Computed values

DFT-PBE predicts that CaF2-type nickel disilicide (remark: doubtful) has a density of states N(E) averaged over approximately EF ± 0.4 eV of 0.334 states/eV per atom.
DFT-r2SCAN gives TaNbC(11-20) surface in P3m1 (film thickness 7.8 Å) a density of states N(E) averaged over approximately EF ± 0.2 eV of 0.555 states/eV per atom.
revPBE+D3(BJ) gives Cu2Zn(001) surface in Cmcm (film thickness 9.2 Å) (remark: doubtful: it includes the strain energy of another functional's geometry) a surface formation energy of 2.60 J m⁻².
DFT-PBEsol predicts that In2NAs in R3m has a lattice constant a of 3.858 Å, a cell length c of 19.77 Å, a mass density of 6.227 g/cm3, an avg. NN distance rNN of 2.289 Å and a closest atom–atom distance of 2.158 Å.
r2SCAN+rVV10 gives neutral antisite W on the Se sublattice (next to 3 W) in TaWS2Se2 in P3m1 (simulation box of 24 atoms) an average displacement of first-nearest-neighbor atoms away from the defect site of -0.179 Å and a max. displacement of host atoms of 0.194 Å.
DFT-PBE predicts that neutral antisite Cu on the Co sublattice in Co2Cu in I4/mmm (simulation box of 27 atoms) has a density of states N(E) averaged over approximately EF ± 0.4 eV of 0.963 states/eV per atom, a DOS spin polarization near EF of -63.24 %, a net spin magnetic moment per cell of 27.56 Bohr magnetons and a largest atomic spin magnetic moment of 1.665 Bohr magnetons.
DFT (LDA) gives neutral antisite Bi on the Sb sublattice in a sheet of BiSbTe3 (simulation box of 20 atoms) an electron affinity of 4.49 eV.
DFT-r2SCAN predicts that the (001) facet of MnS2 (manganese disulfide) in Pa-3 (film thickness 10.9 Å) (remark: doubtful: it includes the strain energy of another functional's geometry) has a surface formation energy of 0.60 J m⁻².
PET-OMat-S+D3(BJ) (machine-learned potential) predicts that a nanosheet of GeSSe in P3m1 (2-layer stack) has a cleaving energy of 0.34 J m⁻².
DFT-r2SCAN gives NiFe(10-10) surface in R-3m (film thickness 5.7 Å) a net magnetic moment μ of 1.86 μ_B/atom.
r2SCAN+rVV10 gives a nanosheet of rhombohedral antimony selenide in R-3m (3-layer stack) an electron affinity of 4.93 eV. Measurements on Sb2Se3 (Pnma) find an electron affinity of 4.15 eV.
DFT (LDA) predicts that Ge6SiC(11-20) surface in P3m1 (film thickness 7.6 Å) has a density of states N(E) averaged over approximately EF ± 0.2 eV of 0.172 states/eV per atom.